TiGeSi in F222, (110) surface, 6.4 Å film; PBE; ⟨d_NN⟩: 2.477 Å; extent of the slab's atomic coordinates along the surface normal: 6.016 Å; separation of the closest pair of atoms: 2.426 Å
monoclinic tungsten sulfoselenide in C2/m, 2D form, number of layers: 1; PBE+D3(BJ); ⟨d_NN⟩: 2.449 Å; geometric thickness (center to center of the outermost atoms): 3.468 Å; unit-cell parameter a: 3.222 Å; b-axis length: 5.566 Å